According to r2SCAN+rVV10//rev-vdW-DF2, the surface reaction Si2H6* → SiH3SiH2* + H* over Rh(211) in the presence of 1.7 adsorbed acac groups per nm² (1.78 nm² cell, acac: acetylacetonate) (remark: not checked against measurements; it may split as it lands; the slab's lower magnetic state isn't used) has a ΔE_rxn (species adsorbed separately) of -2.33 eV.
According to DFT (PBEsol), the Mo surface vacancy of Si-terminated MoSi2(101) in the C11b structure (bulk-terminated, minimum-surface-energy termination) (remark: the same calculation in r2SCAN missed its lab check on pure metals' adatoms; its lowest form is Si vacancy plus Si on Mo's site; a lower path may exist; may depend on the cell's size; may not be converged with the cell's size; this ideal face wouldn't be stable in equilibrium) has a migration barrier across [010] relative to the lowest metastable state on the path of 3.53 eV.
According to r2SCAN-D4//ωB97X-D3(BJ), the homogeneous gas reaction in which ZrF4 and BCl3 swap ligands to yield ZrClF3 and BCl2F (remark: not checked against measurements) has a H(TS) − ΣH(isolated starting reactants) at 298 K for step 1 of 2 on the singlet path of -10.9 kJ mol⁻¹.
According to DFT (r2SCAN), an O atom (bonded to 1 In, 1 Ga and 2 Zn at 1.87 to 2.27 Å) in amorphous phase of In-Ga-Zn-O with 3:1:1 cation stoichiometry (no defects, quench #5) (remark: such values missed their lab check; a learned potential made the glass) has a ¹⁷O quadrupole coupling constant (C_Q) of 2.51 MHz and an EFG asymmetry parameter η of 0.33.
At the DFT (r2SCAN) level, vacancy-compensated Er-doped Hf0.5Zr0.5O2 (monoclinic, P21/c) with 6.25% Er on cation sites and 1.56% vacancies on O sites (Hf15Zr15Er2O63 SQS supercell, one configuration, matched to the polar phase's (001) plane at +2% biaxial strain, own lowest-energy orientation) (remark: not checked against measurements) shows a ΔE relative to the polar Pca2_1 film of -79.0 meV per formula unit.
At the LAK on r2SCAN geometries level, an O atom (neighbours Zn at 1.94 Å (which has 4 O), In at 2.05 Å (4 O), In at 2.12 Å (5 O); 2.82 Å from the defect) at an O vacancy with one H 3.2 Å away (charge 0; as H on metal; the missing O was bonded to 2 Ga and 1 Zn; the metals nearest to the vacant site are Ga at 1.8 Å, In at 1.9 Å, Zn at 1.9 Å, Ga at 3.2 Å and Ga at 3.3 Å) in amorphous In-Ga-Zn oxide (In:Ga:Zn = 2:1:1) (remark: not checked against measurements; a learned potential made the glass; this form is never the stable one in HSE06) shows a ¹⁷O a_iso of -70.0 MHz, a principal ¹⁷O HFCC (smallest in magnitude) of -54.0 MHz, a ¹⁷O hyperfine tensor eigenvalue of second-largest magnitude of -54.0 MHz and a principal ¹⁷O HFCC (largest in magnitude) of -101 MHz.
At the r2SCAN on HSE06 geometries level, P replacing Si next to a missing Si atom in 3C-carborundum (space group F-43m, no. 216) (3C polytype, charge -1, spin 1, about Cs symmetry, nucleus: Si with 4 C at 1.82 to 1.91 Å, 1.82 Å from the atom with the most spin, mean of 2 alike) (remark: the isotropic part lacks core polarization) shows an isotropic ²⁹Si hyperfine parameter A_iso of 12.8 MHz and a b(²⁹Si) (A∥ = a + 2b) of 0.11 MHz.
At the ωB97X-D3(BJ) level, the abstraction saddle point of the gas-phase reaction Al(CH3)2Cl + CF3 → Al(CH2)(CH3)Cl + CHF3 (on the doublet surface) shows a magnitude of ν_imag of 1669 1/cm, an overall charge on the first reactant's atoms by Hirshfeld (stockholder) partitioning of -0.05 e and a net spin population on the first reactant fragment of 0.49.
According to DFT (r2SCAN), Ge dangling bond back-bonded to two Ge and one O near the HfO2/Ge(001) interface (0.4 Å into the Ge from interface 2, the lower (001) face of Ge against HfO2, total charge 0, reaction: Ge-H + H2O → Ge-OH + H2) (remark: one path at one site in one model; an end point may not be fully relaxed; may include a change elsewhere in the stack; not checked against measurements) has a product-state energy referenced to the isolated neutral passivated defect and gaseous H2O of -0.26 eV.
According to B3LYP-D4/C-PCM, the first transition state in the aqueous oxidation of the Ge-Si bond of GeH2F-SiH3 (a cluster model of SiGe) by peracetic acid (3 further explicit waters, etchant at 1 mol/L, multistep oxidation; at this point: Si-O forms) has a r(Ge–Si_leaving) of 2.403 angstrom and a magnitude of the imaginary frequency ν‡ of 81 1/cm.
According to RPBE on r2SCAN geometries, Ga replacing C in ditantalum carbide (space group P-3m1, no. 164) (remark: not checked against measurements) has a defect formation energy of dissolved Ga, carbon chemical potential from diamond, Ga from its bulk of 5.66 eV.
At the hybrid DFT (HSE06) level, interstitial O near the interface of Al2O3 on Ga-terminated GaAs(001) (6.2 Å into the amorphous Al2O3 from interface 1, the upper cation-terminated (001) face of GaAs against Al2O3, bonded to 1 Al + 1 O at charge 0, bonded to 3 Al at charge -2, Fermi level at the VBM of GaAs, against O2 molecules) (remark: one site in one model; not checked against measurements) shows a formation energy for a defect charge of 0 of 0.62 eV.
According to HSE06 on r2SCAN geometries, an O atom (bonded to 2 Ga and 2 Zn at 1.83 to 2.22 Å) in amorphous gallium zinc oxide with an atomic Ga:Zn ratio of 2:1 (no defects, quench #3) (remark: such values missed their lab check; a learned potential made the glass; the sign means little, as η is near 1) has a ¹⁷O quadrupole coupling constant (C_Q) of -2.83 MHz.
At the HISS + one-dimensional multiphonon theory with HSE06 coupling level, Al replacing Hf next to Al replacing Hf in monoclinic hafnium dioxide (μ_tot(q = +2) = 2 μB, μ_tot(q = +1) = 1 μB) (remark: the same atoms are lower as another defect; the host also self-traps holes; from an extrapolated curve; such values missed their lab check badly, and real capture can be far faster) shows a direct nonradiative multiphonon hole capture cross section at T = 300 K, initial charge state +1 of 4.2e-18 cm².
At the RPBE//rev-vdW-DF2 level, the reaction Ru(EtCp)2* + O* → Ru(cyclo[C(CH2CH3)CCHCHCH])(EtCp)* + OH* on Ru(10-15) precovered with 5.9 O per nm² (slab cell with a surface area of 1.69 nm²) (remark: the search may have missed a lower arrangement of the layer; the clean surface's cell may differ in width) shows a transition-state energy relative to that on the clean surface, both referenced to the gas phase of 2.37 eV.
According to transition-state theory on r2SCAN+rVV10, the reaction Sn-O + H2 → Sn-H + H-O of one molecule with one Sn-O bond in vitreous ZnSnO3 (reaction at Sn in 6-fold O coordination, cleaving a representative 2.09 Å bond to O that is linked to 2 Sn and 1 Zn at 98° and 108° to the cleaved bond) (remark: not checked against measurements; a learned potential made the glass; other bonds change too; may be several orders of magnitude too high; the search is unsure in glasses with a metal; reducing the cations instead may be far more favourable; no tunnelling or back reaction) has a log10 rate coefficient (s⁻¹, molecule already at the bond, 25 °C) of -8.6 and a log10 of the reaction rate per bond in s⁻¹ at 25 °C, in equilibrium with the gas at 1 bar of -30.1.
According to HSE06 on r2SCAN geometries, a Ga atom (bonded to 4 O; 3.81 Å from the defect) at an O vacancy (charge +2; the missing O was bonded to 3 Ga; nearest metals Ga at 1.7 Å, Ga at 2.3 Å, Ga at 2.3 Å, Ga at 3.4 Å and Ga at 3.6 Å) in amorphous phase of In-Ga-Zn-O with 1:4:1 cation stoichiometry (remark: such values missed their lab check; a learned potential made the glass; the sign means little, as η is near 1) has a C_Q(⁷¹Ga) of 15.8 MHz.
According to r2SCAN on HSE06 geometries, La replacing Hf next to a missing O atom in hafnium zirconate (space group Pc, no. 7) (polar orthorhombic phase, Hf and Zr in alternate (001) planes, charge -2, spin 1/2, on the O site with 2 Hf and 1 Zr at a mean 2.11 Å, about C1 symmetry, nucleus: Zr with 6 O at 2.05 to 2.38 Å, 5.06 Å from the atom with the most spin) has an atomic spin population (Voronoi partitioning) of 0.007 electrons.
At the r2SCAN+rVV10 level, the etch step (*Ge)GeF3 + HCl(g) → *GeH + GeClF3(g) (HCl breaking the last Ge-Ge back bond; once the site has reacted with 2 F2) on (100) germanium with a 2×1 dimer reconstruction and every dimer atom singly F-terminated (A_cell = 1.28 nm²) (remark: may include the relief of strain in an etched pit; other bonds change too) shows a ZPE(separated products) − ZPE(separated reactants) of 0.00 eV.
According to hybrid DFT (HSE06), V_O in a-In-Ga-Zn-O (In:Ga:Zn = 4:2:3) (remark: a learned potential made the glass; not checked against measurements) has a spread (σ) between samples of the long-range migration energy barrier from the most stable site, charge +2 of 0.17 eV.
According to DFT (r2SCAN), ruthenium monosilicide (space group Pm-3m, no. 221) ((110)[1-10] shear loading, all other σ_ij = 0) has a ΔV/V_0 at shear strain γ = 1.4% of 0.0 %, a ΔV/V_0 at shear strain γ = 3.5% of 0.1 %, a ΔV/V_0 at shear strain γ = 7% of 0.3 % and a ΔV/V_0 at shear strain γ = 10.5% of 0.6 %.
At the harmonic transition-state theory on RPBE//rev-vdW-DF2 level, the reaction Mo((CH3)3CN)2Cl2* + Si* → Mo((CH3)3CN)2Cl* + SiCl* on Mo(110) precovered with 11.4 Si per nm² (slab cell with a surface area of 1.75 nm²) (remark: the surface itself rearranges; an adsorbed state may be short-lived; may be too fast, as any rise to the separated fragments isn't counted) shows a log₁₀(k_1/s⁻¹), forward step, per site with θ = 1 for each adsorbed reactant, T = 200 °C of 7.4, a log₁₀(k_1/s⁻¹), forward step, per site with θ = 1 for each adsorbed reactant, T = 300 °C of 8.3 and a log₁₀(k_1/s⁻¹), forward step, per site with θ = 1 for each adsorbed reactant, T = 400 °C of 9.0.
According to DFT (r2SCAN), Ir-substituting Mg at the [001] symmetric tilt Σ5 (310) grain boundary in CsCl-type IrAl (most open Ir substitutional site, solute coverage 1/0.85 nm⁻²) (remark: not checked against measurements) has an impurity segregation energy with respect to a substitutional lattice site in bulk IrAl (negative if bound) of -0.99 eV.
At the rev-vdW-DF2//r2SCAN+rVV10 level, the ligand transfer F* + CCl4 → Cl* + CFCl3, which hands Cl to a top Sc atom (originally bonded to 5 F) on ScF3(100) at its fivefold site (1.62 nm² cell) (remark: not checked against measurements) shows a reactant adsorption energy before reaction (negative means binding) of -0.53 eV, an overall reaction energy, separated reactants to separated products of -0.04 eV, a reaction energy to the adsorbed products, referenced to the separated reactants, excluding desorption of -0.13 eV and a product desorption energy of 0.10 eV.